crystal  symmetry  functional  result
Ni6Pd2Pt  No. 136  r²SCAN  density of states at the Fermi level 0.86 per eV per atom
AcScNpO6  No. 163  r2SCAN+U  average QTAIM atomic volume of Sc 8.5 Å³; average QTAIM atomic volume of Ac 23.1 Å³; average QTAIM atomic volume of Np 14.1 Å³; average QTAIM atomic volume of O 16.0 Å³
LiPtIO6  P-31c  HSE06  calculated Eg (direct) 3.83 eV; calculated band-gap energy (incl. SOC) 3.75 eV; calculated direct gap Eg,dir with spin-orbit coupling included 3.79 eV
Sc2Pt9Ag  No. 123  r²SCAN  mean atomic volume 16 Å³ per atom
BaFe4InO7  P21  r2SCAN+U  E_VBM − E_VBM(opposite spin) 0.02 eV; opposite-spin conduction band edge above the CBM 0.16 eV
LiCu2Ge  No. 225  r²SCAN  volume-normalised absorption cross-section of a small spherical particle in water over 400–700 nm 24 μm²/μm³; volume-normalised absorption cross-section of a small spherical particle in water over 700–1350 nm 1.9 μm²/μm³
Zr2Pt9Zn  No. 123  r²SCAN  shear modulus 95.3 GPa; Young modulus 252 GPa; Poisson's ratio ν 0.32; volumetric mass density 17.6 g/cm³; K 237 GPa; universal elastic anisotropy index 0.28
LaSc2Cu6  No. 191  r²SCAN  n(Cu 3d) per atom summed over filled states 9.7; centre of gravity of the occupied Cu 3d states with respect to the Fermi energy -3.22 eV